Computed values

Formula; Space group; Case; Method; Mean density of states in a window of roughly ±0.4 eV centred on EF [states/eV per atom]
Rh3CuAl4; Pmmm; Ni substituting for Cu, 1 in 4; r2SCAN; 0.367